Computed values

At the DD-PBE0 on HSE06 geometries level, Mg on Hf's site next to Ti on Hf's site in monoclinic HfO2 in P21/c (charge -1, spin 1/2, about C1 symmetry, nucleus: Mg with 6 O at 2.09 to 2.28 Å, part of the defect, 2.16 Å from the atom with the most spin) (remark: this charge is never the stable one) shows a quadrupole coupling eQVzz/h of ²⁵Mg of -6.00 MHz and a net spin on the atom (in its Voronoi cell) of -0.003 electrons. At the HSE06 level, the lithium-nitrogen pair (Li(Mg)–N(O)) in cubic magnesia (MgO) in Fm3̄m, #225 (charge +3, spin 1/2, about Cs symmetry, nucleus: Mg with 6 O at 2.03 to 2.38 Å, 3.3 Å from the atom with the most spin, mean of 2 alike) shows a quadrupole coupling eQVzz/h of ²⁵Mg of 7.69 MHz, a field-gradient asymmetry η of 0.10 and a net spin on the atom (in its Voronoi cell) of 0.003 electrons. According to HSE06, the boron-magnesium pair (B(Si)–Mg(Si)) in 4H-carborundum (4H polytype, charge -2, spin 1/2, on the quasi-cubic site of Si and the quasi-cubic site of Si, about C1 symmetry, nucleus: Mg with 4 C at 2.07 to 2.20 Å, part of the defect, 2.2 Å from the atom with the most spin) has a quadrupole coupling eQVzz/h of ²⁵Mg of 14.4 MHz, a field-gradient asymmetry η of 0.17, a net spin on the atom (in its Voronoi cell) of 0.063 electrons, a net p spin on the atom (in its PAW sphere) of 0.017 electrons and a net d spin on the atom (in its PAW sphere) of 0.006 electrons. At the r2SCAN on HSE06 geometries level, the magnesium–vacancy pair (Mg(C)–V(C)) in cubic carbon (C) in Fd3̄m, #227 (charge -3, spin 1/2, about Ci symmetry, nucleus: Mg with 6 C at 2.05 to 2.07 Å, part of the defect, 2.06 Å from the atom with the most spin) shows a quadrupole coupling eQVzz/h of ²⁵Mg of -10.6 MHz and a net spin on the atom (in its Voronoi cell) of 0.028 electrons. At the HSE06 level, the magnesium-nitrogen pair (Mg(Al)–N(O)) in corundum (aluminium oxide) (charge +3, spin 1/2, about C1 symmetry, nucleus: Mg with 5 O at 1.89 to 2.16 Å and 1 N at 2.11 Å, part of the defect, 2.11 Å from the atom with the most spin) shows a quadrupole coupling eQVzz/h of ²⁵Mg of -14.8 MHz, a field-gradient asymmetry η of 0.77, a net spin on the atom (in its Voronoi cell) of 0.006 electrons, a net p spin on the atom (in its PAW sphere) of 0.001 electrons and a net d spin on the atom (in its PAW sphere) of 0.002 electrons. According to PBEsol on HSE06 geometries, Be on Al's site next to Mg on Al's site in wurtzite AlN in P63mc (charge -1, spin 1/2, about Cs symmetry, nucleus: Mg with 4 N at 1.98 to 2.20 Å, part of the defect, 2.2 Å from the atom with the most spin) has a quadrupole coupling eQVzz/h of ²⁵Mg of 15.6 MHz and a net spin on the atom (in its Voronoi cell) of 0.028 electrons. According to PBEsol on HSE06 geometries, the magnesium-hydrogen pair (Mg(Ga)–Hᵢ) in zincblende gallium(III) phosphide (charge -1, spin 1/2, about Cs symmetry, nucleus: Mg with 1 H at 2.13 Å and 4 P at 2.44 to 2.49 Å, part of the defect, 3.92 Å from the atom with the most spin) (remark: this charge is never the stable one) has a quadrupole coupling eQVzz/h of ²⁵Mg of 5.86 MHz and a net spin on the atom (in its Voronoi cell) of 0.029 electrons. At the HSE06 level, the lithium-magnesium pair (Li(Zn)–Mg(Zn)) in wurtzite zinc(II) oxide in P6₃mc, #186 (charge 0, spin 1/2, about Cs symmetry, nucleus: Mg with 4 O at 1.93 to 1.97 Å, part of the defect, 3.28 Å from the atom with the most spin) shows a quadrupole coupling eQVzz/h of ²⁵Mg of -3.48 MHz, a field-gradient asymmetry η of 0.34 and a net spin on the atom (in its Voronoi cell) of -0.001 electrons.